Calculated properties

compound, symmetry, system, method, remark, result
Y2ZnAl, Fm-3m, -, r²SCAN, -, density 4.845 g/cm³; mean distance to the nearest neighbour 3.110 Å; lattice constant a 7.182 Å; mean distance from the Y site to its 8 nearest neighbours 3.110 Å
rhombohedral Sc2CdO4, R3m, -, MACE-MPA-0 (machine-learned potential), -, volume 13.7 Å³/atom
tetragonal Ba2AgCu, P4/mmm, -, r²SCAN, -, "density of states within about 0.2 eV of the Fermi level 0.934 states/eV per atom; Drude plasma energy (mean over directions) 4.631 eV; Drude plasma energy (in the basal plane) 4.792 eV; Drude plasma energy (along c) 4.292 eV; resistivity times mean free path, ρλ (mean over directions) 12.75 10⁻¹⁶ Ω m²; resistivity times mean free path, ρλ (in the basal plane) 11.87 10⁻¹⁶ Ω m²"
orthorhombic VAg2, Cmcm, -, GGA-PBEsol, not the ground state, density of states within about 0.2 eV of the Fermi level 1.005 states/eV per atom; spin polarisation near the Fermi level 50.88 %; shear modulus (Hill average) 41.08 GPa; Young's modulus (Hill average) 111.5 GPa; largest spin moment on one atom 1.573 μB; Poisson's ratio (Hill average) 0.357
BaMg2Bi2O8, R-3, -, GGA-PBEsol, doubtful, mean electronic relative permittivity 5.124; long-wavelength refractive index (mean over directions) 2.264
Nb4Se7S, R3m, -, r²SCAN+D3(BJ)-ATM, doubtful: the cell and its end members may not have kept one structure, energy of mixing from NbSe2 and NbS2 in the R3m structure -4.797 meV/atom
cubic Ba2GaSbO6, Fm-3m, -, HSE, -, lowest optical phonon at the zone centre (negative if imaginary) 131.4 cm⁻¹
Ti4PAsBiSb, P2/m, +3% biaxial strain in the (001) plane, GGA-PBEsol, -, volume 19.2 Å³/atom